Simulation summary

Q: What does PBE give for ordered Cd0.5Zn0.5S (P-4m2) (remark: without LO-TO splitting)?
A: The highest zone-center phonon is 292 cm-1.

Task: estimate the GFN1-xTB (tight binding) result for Ni3Si (Pm-3m) ((001) plane strained biaxially by +1%).
Answer: energy relative to the unstrained cell 0.943 meV/atom and mean in-plane stress, positive in tension 0.607 GPa